First-principles data

When ZrCu3NiGa [R3m] is calculated with WC, the D(E) averaged from about 0.4 eV below to about 0.4 eV above E_F is 0.374 states/eV per atom. When Sn₂Pb₃Se₆ [C2] (keeping the Sn₂Ge₃Se₆ lattice) is calculated with r2SCAN, the D(E) averaged from about 0.4 eV below to about 0.4 eV above E_F is 0.290 states/eV per atom.